Computed values

Crystal & System & Theory & Remark & Distance from adsorbate F to the bonded surface Al atom [Å] & H-bond distance as acceptor, measured to the H on the donor O [Å] & Height relative to the topmost heavy atom of the surface before adsorption [Å] \\
\hline
α-Al$_{2}$O$_{3}$ with a hydroxylated (0001) facet carrying terminal OH at 5.1 nm⁻² and bridged OH at 5.1 nm⁻² & F atom (bonded to Al of the surface; accepting an H bond from O) of reacted HF (split into F (on Al) and H2O (with OH from the slab, with no bond to the surface)), coverage 0.73 per nm² & r²SCAN+rVV10 & other products may be lower & 1.68 & 1.86 & -0.1 \\